DFT results

crystal	space group	theory	result
PtSO4	C2/c, #15	r2SCAN	principal component of the electric field gradient at the sulfur site 0.94 ×10²¹ V/m²; η of the EFG at S 0.04; S quadrupolar coupling constant CQ (absolute value) 1.58 MHz; position of the highest-frequency peak in the sulfur NQR spectrum 0.788 MHz
SrCa5O6	C2/m, #12	r²SCAN shifted to the HSE06 gap	refractive index in the long-wavelength limit 1.82; high-frequency relative permittivity 3.31; refractive index at 589 nm 1.85; birefringence in the long-wavelength limit 0.001; birefringence Δn at 589 nm 0.001; constringence 42
La3Sb	Pm-3m, #221	r²SCAN+rVV10	mean atomic volume 31 A^3/atom
CsUCl4	C2/c, #15	r²SCAN+U	Bader volume averaged over Cs sites 38.7 Å3; Bader volume averaged over U sites 20.1 Å3; Bader volume averaged over Cl sites 32.3 Å3
C14H11N3O2	P-1, #2	r²SCAN+rVV10	ΔE_hull 316 meV/atom; cohesive energy (E_coh) 5.15 eV per atom; volumetric mass density 1.43 g/cm^3
SrGa2SiO6	C2/c	r2SCAN	volumetric mass density 4.29 g/cm^3
C17H13NO3	P-1, #2	r²SCAN+rVV10	per-atom electron population of the occupied N(2p) states 3.2; DOS-weighted average of E − E_VBM over occupied N 2p states -5.50 eV
full-Heusler Ni2HfSn	Fm-3m	r2SCAN	ε″ (interband, 0.5 eV) 17; ε″ (interband, 0.75 eV) 18; ε″ (interband, 1 eV) 24; ε″ (interband, 1.25 eV) 19; ε″ (interband, 1.5 eV) 15; ε″ (interband, 2 eV) 13